Ti at the (10-13)[1-210] symmetric tilt grain boundary in hcp Ru (substituting for Ru, 4.5 solute atoms per nm²) was studied in r2SCAN, where its nearest-neighbor Ti-Ti distance (shortest) equals 2.70 Å, its shortest Ti–Ru interatomic distance equals 2.74 Å, its Ti solute Bader net charge equals 1.35 e and its expansion normal to the boundary relative to the clean boundary equals 0.05 Å.